Calculated properties

r2SCAN+rVV10 gives Cl on the Se site (Cl(Se)) (site 2 of 3) in Ga3InTeSe3 (space group P3m1) (on 1 of 12 sublattice sites) (remark: doubtful: it includes the strain energy of another functional's geometry) a substitutional energy of 0.69 eV.
DFT-r2SCAN gives N on the O site (N(O)) (site 2 of 3) in strontium hafnium vanadium oxide SrHfV2O8 (space group C2/m) (on 1 of 32 sublattice sites) a net spin magnetic moment per cell of 1 Bohr magnetons and a highest spin magnetic moment among all atomic sites of 0.602 Bohr magnetons.
DFT-HSE06 predicts that the (100) surface of Al2PAs (space group Pmn21) (7.9 Å film) has an ionization potential (IP) of 6.18 eV.
DFT-r2SCAN gives a (11-20) slab of zirconium titanium vanadium nitride Zr2TiVN4 (space group R3m) (6.2 Å thick film) a work function φ of 3.01 eV.
r2SCAN+D3(BJ)-ATM gives a (100) slab of ScSr2O3F (space group P4/nmm) (8.0 Å thick film) an electron affinity χ of 0.98 eV.
BEEF-vdW gives the (001) surface of FeCo4Ni7 (space group P-1) (6.0 Å film) a net magnetic moment μ of 1.20 Bohr magnetons per atom.
DFT-HSE06 gives a (11-20) slab of cadmium tin sulfide CdSnS2 (space group P6_3mc) (9.9 Å thick film) a surface energy per unit area of 0.12 J m-2.
DFT-PBEsol gives V2Ti6CN3 (space group Cm) a mean density of states in a window of roughly ±0.4 eV centred on EF of 0.626 states/eV per atom.